ScV₂Al₄ (space group No. 139); HSE06; theoretical band gap 0.00 eV
strontium hafnate (space group No. 63), +1.5% biaxial strain in the (010) plane; r²SCAN+D3(BJ); theoretical band gap 4.49 eV [measured: unstrained SrHfO3 (cubic perovskite, Pm-3m): band gap = 6.1 eV]